Calculated properties

We ran DFT (PBEsol) on Ru8W (#139) (remark: without LO-TO splitting) and found that its top zone-centre optical mode is 233 cm^-1.